formula; system; functional; Bader charge of the Ir atom in charge state -2 [e]
rhombohedral YOF; Ir_Y; r2SCAN; 0.47